## intermetallic Cu5Al6 (space group Immm)
r2SCAN meta-GGA results
volume: 13.6 Å^3/atom

## GaBN2 (space group R3m)
DFT (PBEsol) results
lattice constant a: 2.881 Å
cell length c: 14.29 Å
crystallographic density Dx: 5.264 g/cm^3
⟨dNN⟩: 1.649 Å

## intermetallic Sc4Ir2Mg (space group R-3m)
r2SCAN meta-GGA results
crystallographic density Dx: 7.052 g/cm^3
⟨dNN⟩: 2.743 Å
lattice constant a: 4.663 Å
cell length c: 22.08 Å
⟨d⟩ from the Mg site to its 14 NNs: 3.045 Å

## ordered Sn0.75Ge0.25Se2 (space group P-3m1)
r2SCAN+D3(BJ) results
crystallographic density Dx: 5.773 g/cm^3
⟨dNN⟩: 2.639 Å
lattice constant a: 7.545 Å
cell length c: 6.188 Å
⟨d⟩ from the Ge site to its 6 NNs: 2.596 Å